Computed values

gas-phase dissociative ionization e⁻ + GaMe(OH2) → Ga(OH2) + CH3⁺ + 2 e⁻ by B2GP-PLYP-D3(BJ)//ωB97X-D3(BJ) (remark: not checked against measurements) → thermodynamic threshold energy at 0 K 12.42 eV
vitreous MgAl2O4, reaction Mg-O + H2O → Mg-OH + H-O of one molecule with one Mg-O bond, site: one bond selected for low TS energy, length: 2.27 Å, attacked Mg neighbours: 5 O, leaving O neighbours: 2 Al + 2 Mg, angles to the bond at O: 86°, 89°, 127° by r2SCAN+rVV10 (remark: a learned potential made the glass; other bonds change too) → zero-point contribution to the precursor-state energy (referenced to the gas-phase molecule and pristine glass) 0.11 eV, reaction-energy zero-point correction ΔZPE (free gas and pristine glass as reference) 0.14 eV
zinc- and germanium-codoped wurtzite AlN, with 25% and 25% of cation sites occupied, respectively, fully relaxed, single Al24Zn12Ge12N48 SQS, single domain by r2SCAN+rVV10 (remark: not checked against measurements) → elastic constant C11 353 GPa, elastic constant C12 131 GPa, elastic constant C13 100 GPa, elastic constant C33 380 GPa, elastic constant C44 97 GPa
surface reaction Ru(cyclo[C(CHCH3)CHCHCHCHCH])(chd)(ads) → Ru(chd)(ads) + cyclo[C(CHCH3)CHCHCHCHCH](ads) on Ru(10-11), chd: 1,3-cyclohexadiene by harmonic transition-state theory on optB88-vdW//rev-vdW-DF2 (remark: the same calculation in rev-vdW-DF2 missed its lab check on barriers; no saddle, and the path may rise further) → log10 of the forward rate constant in s⁻¹ at 200 °C 8.8, log10 of the forward rate constant in s⁻¹ at 300 °C 9.4, log10 of the forward rate constant in s⁻¹ at 400 °C 9.9, log₁₀(k_−1/s⁻¹), reverse step, per site with θ = 1 for each reacting adsorbate, T = 300 °C 5.7
otherwise H-terminated Si(001)-(2×1), reaction Si2H6(g) → Si2H5* + H* (dissociative adsorption; Si2H5 goes to the Ge atom and H to the Si atom) at the two atoms of one dimer (bare Si and bare Ge), 2.36 nm² slab cell by r2SCAN+rVV10 → transition-state interatomic distance of the Si–Ge bond made in the reaction 2.83 angstrom, transition-state interatomic distance of the H–Si bond made in the reaction 1.58 angstrom, R(Si-H) in the transition-state geometry, bond broken 1.78 angstrom, lower bound on the size of the imaginary frequency along the reaction coordinate at the TS 132 cm-1
CH3N(C)CHCH2(ads) → CH3N(C)CHCH(ads) + H(ads) on CoAl(110) with mixed Al/Co termination by RPBE//rev-vdW-DF2 (remark: not checked against measurements; the program warned about an electronic state) → energy change of the surface reaction, each species adsorbed on its own -0.49 eV
4H-Ag (space group P63/mmc) by RPBE (remark: not checked against measurements) → Sharvin conductance per unit area through the (0001) plane 0.809 ×10¹⁵ S/m², Sharvin conductance per unit area through the (10-10) plane 0.823 ×10¹⁵ S/m², Sharvin conductance per unit area through the (11-20) plane 0.870 ×10¹⁵ S/m², Sharvin conductance per unit area through the (10-11) plane 0.825 ×10¹⁵ S/m², orientation-averaged ballistic conductance per unit area 0.834 ×10¹⁵ S/m²
vacuum-separated HfO2 (111) slab containing 5 cation layers and constructed from the monoclinic structure (space group P21/c), surface substitution 3 O → 2 N, coverage 1 per 49 Å² on each side by one-shot HSE06 on r2SCAN+rVV10 orbitals and geometries (remark: this method missed its lab check; the k-mesh can miss a band edge) → ionisation energy I from bulk Ev (mean of top and bottom faces) 7.38 eV